Calculated properties

According to DFT-PBE, Os3WTa2Si3 (space group Ima2) has a net magnetic moment of 0.00 μB per atom.

According to r2SCAN+U, Mn2YCaO6 (space group Pmc21) has a net magnetic moment of 0.70 μB per atom.